optB88-vdW//r2SCAN+rVV10 predicts that the reaction HfCl4 → HfCl3* + Cl* at a full inhibitor layer of trimethylamine (bound by NMe3 → C3H8N* + ½ H2; 3.2 per nm²) on bare Ru(0001) (1.57 nm² cell) (remark: not checked against measurements; the inhibitors move aside, over an unknown barrier) has a reaction energy from the separated reactants to the adsorbed products of -1.72 eV.
r2SCAN+rVV10//rev-vdW-DF2 predicts that the elementary step *AlI + *H → *Al + *HI over Mo(111) (remark: this method puts whole depositions too far uphill) has a ΔE_rxn (species adsorbed separately) of 1.85 eV.